First-principles data

Calculations on RbCuC2 (space group P4/mmm) with SOGGA11 (remark: doubtful: it relaxed to a cell whose proportions differ from the given one's by over 8%) yield a bulk modulus of 21 GPa.

With HSE06, we obtain for cubic Rh7In (space group Fm-3m) a lowest optical phonon at the zone centre (negative if imaginary) of 100.8 cm⁻¹.

With TM, we obtain for trigonal Ti3VC2P2 (space group P3m1) a calculated band gap of 0.0 eV.

Calculations on rhombohedral RuGaF6 (space group R-3) with r2SCAN yield a shear modulus (Hill average) of 38.52 GPa, a Young's modulus (Hill average) of 91.02 GPa, an elastic constant C11 of 87.14 GPa, an elastic constant C12 of 0.35 GPa, an elastic constant C13 of 43.66 GPa and an elastic constant C33 of 113.5 GPa.